Simulation summary

1. 3C-SiC:Zn (F-43m, [Zn] = 3.0×10²¹ cm⁻³, 6.25% of C sites), periodic array of neutral dopants, at the undoped r2SCAN lattice, no spin-orbit coupling: HSE06 on r2SCAN geometries (remark: not checked against measurements; the valence band edge is ill-defined) calculated band centre of the minority-spin Zn p impurity band in the band gap above the VBM 2.23 eV, calculated bottom of the minority-spin Zn p level in the gap above the valence band edge 2.21 eV, calculated top of the minority-spin Zn p level in the gap above the valence band edge 2.26 eV, fractional occupation of the minority-spin Zn p level within the gap 17 %, share on Zn of the minority-spin Zn p level in the gap 28 %